{"formula": "GaCo₃Ti₂", "sg": "P-3m1", "xc": "r2SCAN+rVV10", "remark": "doubtful: it includes the strain energy of another functional's geometry", "formation energy per atom [eV/atom]": -0.50}
{"formula": "MoW₂TaSe₈", "sg": "Cm", "xc": "DFT-LDA", "remark": "doubtful: it includes the strain energy of another functional's geometry", "formation energy per atom [eV/atom]": -0.67}
{"formula": "MgBa₂H₆", "sg": "P-3m1", "xc": "RPA@r2SCAN", "formation energy per atom [eV/atom]": -0.56}
{"formula": "ZnLi₃Co₈Ge₄", "sg": "I4/mmm", "xc": "r²SCAN", "formation energy per atom [eV/atom]": 0.09}
{"formula": "AlNb₃C", "sg": "Cmcm", "xc": "r²SCAN", "formation energy per atom [eV/atom]": -0.55}
{"formula": "YCa₄Se₅", "sg": "I4/mmm", "xc": "r²SCAN", "formation energy per atom [eV/atom]": -2.26}
{"formula": "PtIr", "sg": "I4₁/amd", "xc": "HSE", "remark": "doubtful: it includes the strain energy of another functional's geometry", "formation energy per atom [eV/atom]": 0.07}
{"formula": "YRhAu2", "sg": "I-4m2", "xc": "TM", "remark": "doubtful: it includes the strain energy of another functional's geometry", "formation energy per atom [eV/atom]": -0.57}
{"formula": "Rh₅CoZr₂Ti₄", "sg": "I4/mmm", "xc": "HSE", "remark": "doubtful: it includes the strain energy of another functional's geometry", "formation energy per atom [eV/atom]": -0.90}
{"formula": "RhSeI", "sg": "P21/m", "case": "sheet, 1 layer", "xc": "rev-vdW-DF2", "formation energy per atom [eV/atom]": -0.42}
{"formula": "Cu₂Pt₃", "sg": "R-3m", "xc": "r²SCAN", "formation energy per atom [eV/atom]": -0.14}
{"formula": "YGaO3", "sg": "R-3c", "xc": "GGA-PBEsol", "formation energy per atom [eV/atom]": -2.79}
{"formula": "Ir4Al2InSn3", "sg": "Pm", "xc": "PBEsol+SOC", "remark": "doubtful: it includes the strain energy of another functional's geometry", "formation energy per atom [eV/atom]": -0.34}
{"formula": "V2MoMn", "sg": "Pmma", "xc": "vdW-DF", "remark": "doubtful: it includes the strain energy of another functional's geometry", "formation energy per atom [eV/atom]": -0.14}
{"formula": "YScIn2N4", "sg": "P21/m", "xc": "SOGGA", "remark": "doubtful: it includes the strain energy of another functional's geometry", "formation energy per atom [eV/atom]": -0.89}
{"formula": "ZrIr2Ni", "sg": "P4/mmm", "xc": "PET-OMat-S (machine-learned potential)", "formation energy per atom [eV/atom]": -0.64}
{"formula": "Ge3SSeTe", "sg": "Cm", "xc": "PET-OMat-S (machine-learned potential)", "formation energy per atom [eV/atom]": -0.17}
{"formula": "GaNi₂Si", "sg": "P4/mmm", "xc": "WC", "remark": "doubtful: it includes the strain energy of another functional's geometry", "formation energy per atom [eV/atom]": -0.43}
{"formula": "GaAlCuAgSe₄", "sg": "Pm", "xc": "HSE", "formation energy per atom [eV/atom]": -0.66}
{"formula": "Ga₂BaSi₂", "sg": "Cmcm", "xc": "MACE-MPA-0 (machine-learned potential)", "formation energy per atom [eV/atom]": -0.31}
{"formula": "Ga₂Pd₃Mg₃", "sg": "Cmcm", "xc": "optB88-vdW", "remark": "doubtful: it includes the strain energy of another functional's geometry", "formation energy per atom [eV/atom]": -0.57}
{"formula": "LaOH", "sg": "F-43m", "xc": "OFR2", "remark": "doubtful: it includes the strain energy of another functional's geometry", "formation energy per atom [eV/atom]": -2.33}
{"formula": "AgLaS₂O₈", "sg": "P-3m1", "xc": "SevenNet-0 (machine-learned potential)", "formation energy per atom [eV/atom]": -1.79}
{"formula": "IrBa", "sg": "P6₃/mmc", "xc": "vdW-DF3-opt2", "remark": "doubtful: it includes the strain energy of another functional's geometry", "formation energy per atom [eV/atom]": -0.20}
{"formula": "Re₂Mo₂S₅TeSe₂", "sg": "Pm", "xc": "rVV10", "formation energy per atom [eV/atom]": -0.49}
{"formula": "Ga₃Ni₃ZrHf₂", "sg": "Amm2", "xc": "r²SCAN", "formation energy per atom [eV/atom]": -0.69}
{"formula": "ordered Mo₀.₅W₀.₅Rh₂", "sg": "P-1", "xc": "SevenNet-0 (machine-learned potential)", "formation energy per atom [eV/atom]": -0.32}
{"formula": "Zr₅Se₄", "sg": "I4/m", "xc": "SOGGA11", "remark": "doubtful: it includes the strain energy of another functional's geometry", "formation energy per atom [eV/atom]": -1.29}
{"formula": "Zn₂Mg₂Cu₄Au", "sg": "Imm2", "xc": "SevenNet-l3i5 (machine-learned potential)", "formation energy per atom [eV/atom]": -0.16}
{"formula": "KNa2YBr3Cl3", "sg": "P1", "xc": "r²SCAN", "formation energy per atom [eV/atom]": -2.22}
{"formula": "InAg₂Zr", "sg": "Fm-3m", "xc": "r²SCAN", "formation energy per atom [eV/atom]": -0.16}
{"formula": "CsPo", "sg": "P6₃/mmc", "xc": "HSE", "remark": "doubtful: it includes the strain energy of another functional's geometry", "formation energy per atom [eV/atom]": -0.89}